Computed values

When the reaction RhCl(CO)2* → Rh(CO)2* + Cl* on Rh(211) precovered with 11.2 H per nm² (1.07 nm² cell) is calculated with r2SCAN+rVV10//rev-vdW-DF2 (remark: the same calculation in rev-vdW-DF2 missed its lab check on clean surfaces' barriers; the barrier may be too high, as the path starts above the reactants' lowest state; the slab's lower magnetic state isn't used), the activation barrier from the adsorbed reactant is 0.43 eV.

When the dissociation of adsorbed CH₃OH into adsorbed CH₂OH and H on Ir(111) with 1.9 preadsorbed Cp ligands per nm² (1.61 nm² of surface per periodic cell) is calculated with optB88-vdW//rev-vdW-DF2 (remark: the same calculation in rev-vdW-DF2 missed its lab check on clean surfaces' barriers; the layer has a lower arrangement that the search missed), the activation barrier from the adsorbed reactant is 0.86 eV and the reverse activation barrier from the separately adsorbed products is 1.00 eV.

We ran rev-vdW-DF2 on SiH₃CH₃(ads) → CH₃(ads) + SiH₃(ads) on Si-terminated MoSi₂(112) (tetragonal phase) precovered with 6.5×10¹⁴ Br atoms/cm² (1.24 nm² of surface per periodic cell) (remark: this method missed its lab check on clean surfaces' barriers; the surface itself rearranges; the layer has a lower arrangement that the search missed; the layer rearranges into a higher form than its reference, and a lower one may exist) and found that its activation barrier from the adsorbed reactant is 2.37 eV.

We ran rev-vdW-DF2 on Ru(CH₂CHCHCH₂)(CO)₃* → Ru(CH₂CHCHCH₂)(CO)₂* + CO* on Ru(0001) (remark: this method missed its lab check; a ligand is bound by another atom than usual) and found that its activation barrier from the adsorbed reactant is 0.70 eV.

We ran RPBE//rev-vdW-DF2 on the dissociation of adsorbed CH₃CH₂OH into adsorbed CH₃CH₂O and H on CH₂CHCH₂-precovered Mo(110) (2.7 CH₂CHCH₂ per nm²) (1.12 nm² of surface per periodic cell) (remark: the reactant is unbound in this method, so this means little) and found that its activation barrier from the adsorbed reactant is 0.32 eV.

When the elementary step AlHI₂* → AlHI* + I* on the Al/Cu-terminated θ-CuAl₂(101) surface is calculated with optB88-vdW//rev-vdW-DF2 (remark: the same calculation in rev-vdW-DF2 missed its lab check), the activation barrier from the adsorbed reactant is 0.00 eV and the energy of the transition state relative to the gas-phase reactant is -1.75 eV.

When the splitting of surface-bound SiCl₂I into surface-bound SiClI and one chlorine adatom on the nickel/silicon-terminated (010) face of NiSi (b the shortest axis, c the longest) is calculated with rev-vdW-DF2 (remark: this method missed its lab check), the activation barrier from the adsorbed reactant is 0.16 eV.